Calculated properties

MoCl2F4 + HCl → MoCl3F3 + HF (gas-phase protonolysis) was studied in transition-state theory with Eckart tunneling on CCSD(T)//ωB97X-D3(BJ) (remark: the same calculation in ωB97M-V missed its lab check on rates; its basis overbinds saddles with such heavy atoms, so the barrier is probably too low), where its log10 rate constant (cm3 molecule-1 s-1, 100 °C, high-P limit) equals -26.1, its log10 rate constant (cm3 molecule-1 s-1, 200 °C, high-P limit) equals -23.5, its log10 rate constant (cm3 molecule-1 s-1, 300 °C, high-P limit) equals -21.7 and its log10 rate constant (cm3 molecule-1 s-1, 400 °C, high-P limit) equals -20.4.
the gas-phase protolysis Hf(N(CH3)2)3Cp + HCOOH → Hf(N(CH3)2)3(HCOO) + CpH was studied in transition-state theory with Eckart tunneling on ωB97M-V//ωB97X-D3(BJ) (remark: this method missed its lab check on rates; part of the path wasn't followed, so the barrier may be higher), where its log10 rate constant (cm3 molecule-1 s-1, 100 °C, high-P limit) equals -22.6, its log10 rate constant (cm3 molecule-1 s-1, 200 °C, high-P limit) equals -21.2, its log10 rate constant (cm3 molecule-1 s-1, 300 °C, high-P limit) equals -20.2 and its log10 rate constant (cm3 molecule-1 s-1, 400 °C, high-P limit) equals -19.4.